rhenium in P6_3/mmc, Be diffusing by the vacancy mechanism, substitutional on the Re site, paired with V_Re | r2SCAN | Bader charge of Be (at the transition state) 1.42 e | magnetic moment of Be (at the transition state) 0 μB | relaxation volume (at the transition state) -8.0 Å³ | shortest Be-Re distance (at the transition state) 2.49 Å
zinc-blende GaAs in F-43m, Be on Ga's site next to Ga on As's site, charge -1, atom: Be with 3 As at 2.21 Å, part of the defect | r2SCAN | Bader charge of Be (ground state) 1.53 e